First-principles data

Q: What does HSE06 give for a defect pair of a vacancy on the nitrogen sublattice and a calcium dopant on a gallium site in α-gallium nitride (charge +1, spin 1/2, about Cs symmetry, nucleus: Ga with 3 N at 1.88 to 1.89 Å, 3.61 Å from the atom with the most spin)?
A: The ⁶⁹Ga quadrupolar coupling constant CQ is 90.7 MHz, the ηQ is 0.06, the local spin population from Voronoi analysis is 0.126 electrons, the integrated p spin density inside the atomic PAW sphere is 0.028 electrons and the d contribution to the site's PAW-sphere spin magnetisation is 0.008 electrons.

Task: estimate the HSE06 ΔSCF on r²SCAN+rVV10 geometries result for an O atom (in a molecule with no bond to the surface; bonded to H and C; donating an H bond to O) of intact adsorbed 2,2,6,6-tetramethyl-3,5-heptanedione (enol) on β-Si₃N₄ (0001) with surface densities of 6.0 nm⁻² for NH₂ and 6.0 nm⁻² for NH (adsorption density 0.67 nm⁻²) (remark: not checked against measurements).
Answer: core-level O 1s binding-energy shift (relative to O bonded to H and C in gaseous Hthd) -0.65 eV

Q: What does PBEsol give for the band of the bend of OH bonded to Ga and In (the 2nd highest in wavenumber of 4 such; one mode per cell) at the reacting site before the step O-SiH2(NEt2)* + H2O → O-SiH2(OH)* + HNEt2 (earlier: SiH2(NEt2)2 binds at O-H and loses NEt2 as HNEt2) on amorphous InGaZnO₄ with 6.9 OH/nm² (1.2 nm² surface cell) (remark: not checked against measurements; one small patch, and a learned potential made the glass; rough, from few k-points)?
A: The in-plane infrared intensity Ix + Iy per cell is 81 km/mol.

Q: What does harmonic transition-state theory on RPBE//rev-vdW-DF2 give for the reaction H₂* + F* → HF* + H* on Si-terminated HfSi(210) (axes b < c < a)?
A: The log10 of the forward reaction rate per site in s⁻¹ at unit coverages and 200 °C is -5.4, the log10 of the forward reaction rate per site in s⁻¹ at unit coverages and 300 °C is -2.3, the log10 of the forward reaction rate per site in s⁻¹ at unit coverages and 400 °C is -0.2 and the 300 °C reverse rate constant per site at unit coverages, log10(k/s⁻¹) is 9.7.

Task: estimate the r²SCAN on r²SCAN+rVV10 geometries result for a Ta atom (in Cl4Ta; bonded to 4 Cl, and to 2 O of the surface) of the adsorbed product of the step O-H* + TaCl5 → O-TaCl4* + HCl on hydroxyl-covered monoclinic ZrO₂(1̄11) with a bridging OH density of 4.5 × 10¹⁴ cm⁻² (adsorption density 0.75 nm⁻²) (remark: the product may have lower forms).
Answer: Bader atomic charge q(Ta) in the electronic ground state 2.64 e, atoms-in-molecules (AIM) charge on Ta with the core vacancy present and its charge counted 2.42 e and extra electrons in the adsorbate's Bader volumes with the core hole relative to the ground state (overestimate of charge transfer) 0.57

Task: estimate the r²SCAN ΔSCF on r²SCAN+rVV10 geometries result for a C atom (in C8H19HfN2O2; bonded to 3 H and N; one of 2 alike) of the adsorbed product of the step O-Hf(NEtMe)3* + AcOH → O-Hf(NEtMe)2(OAc)* + HNEtMe (earlier: Hf(NEtMe)4 binds at O-H and loses NEtMe as HNEtMe) on α-cristobalite SiO₂(101) with 4.9 Q³ silanols/nm² (adsorption density 0.61 nm⁻²) (remark: not checked against measurements; the product may have lower forms).
Answer: core-level C 1s binding-energy shift relative to C bonded to 3 H and N in gaseous Hf(NEtMe)4, a mean over 4 such atoms -0.22 eV, initial-state effect on the C 1s CLBE shift, referenced to C bonded to 3 H and N in Hf(NEtMe)4 vapor, mean over 4 such atoms 0.14 eV and final-state relaxation contribution to the C 1s BE shift with respect to C bonded to 3 H and N in the gas-phase tetrakis(ethylmethylamido)hafnium molecule, averaged over 4 such atoms -0.36 eV

Task: estimate the r2SCAN result for a vacancy of S in zinc-blende ZnS [F-43m] (net spin 0 μB at charge 0 and 1 μB at charge -1) (remark: such values missed their lab check).
Answer: Franck–Condon shift dFC in charge state 0, from the geometry of charge state -1 0.76 eV, mean number of phonons emitted (Huang–Rhys factor) on relaxing in charge state 0 from the charge -1 geometry 55, energy of the effective phonon mode at charge 0, 1D configuration coordinate for the 0/-1 transition 13 meV, energy of the effective phonon mode at charge -1, 1D configuration coordinate for the 0/-1 transition 15 meV and free-to-bound emission linewidth at 0 K (hole capture in charge state -1) 0.25 eV

Q: What does harmonic transition-state theory on optB88-vdW//rev-vdW-DF2 give for CH₃OH(a) → CH₃(a) + OH(a) on oxygen-precovered iridium (111) at 9.7 O nm⁻² (supercell area of 1.03 nm²) (remark: the same calculation in rev-vdW-DF2 missed its lab check on clean surfaces' barriers; the barrier may be too high, as the path starts above the reactants' lowest state; the layer rearranges into a higher form than its reference, and a lower one may exist; the search may have missed a lower arrangement of the layer)?
A: The log₁₀ of the reaction probability per gas-surface collision at 300 °C, without blocking by the layer is -17.6.

Task: estimate the rev-vdW-DF2 result for CH3CH2I adsorbed on Ru(0001) precovered with 2.9 CH2CHCH2 per nm² (1.02 nm² cell).
Answer: adsorbate net charge from Bader charge analysis -0.03 e, ΔΦ (after minus before adsorption) -0.32 eV and largest harmonic frequency of the adsorbed species 3068 cm^-1

Task: estimate the HSE06-D3(BJ) on r²SCAN+rVV10 geometries result for a bilayer of GaSe-type GaInS2 (S-In-Ga-S from the bottom) on SnSe2 midway between AbC AbbA and AbC BccB stacking (stacking listed bottom to top, anions in uppercase, layers strained to a common in-plane lattice constant) (remark: not checked against measurements; sensitive to the layer spacing, which this method didn't relax).
Answer: energy relative to AbC AbbA stacking 25.43 meV per unit cell

Q: What does PW6B95-D3(BJ)//ωB97X-D3(BJ) give for the gas-phase ligand exchange W(CH3)6 + Zn(C2H5)2 → W(C2H5)(CH3)5 + Zn(C2H5)(CH3) (remark: not checked against measurements)?
A: The relative enthalpy ΔH of the singlet TS in step 1 of 2 at 298 K (separated reactants as zero) is -2.0 kJ/mol.

Task: estimate the r²SCAN+rVV10 result for a surface O atom (bonded to H and 2 Hf; donating an H bond to O; level with the adsorbate-free surface's top heavy atom) beside reacted iPrOH (split into C3H7O (on Hf) and H (on O)) on HfO₂(001) (monoclinic, clean surface) (adsorption density 0.95 nm⁻²) (remark: the surface is metastable, as it has a lower form; other products may be lower).
Answer: O–H bond length 0.98 Å, d_min(O–Hf) 2.07 Å, longest O–Hf bond length 2.19 Å and hydrogen-bond distance from the donated H to the O acceptor 1.88 Å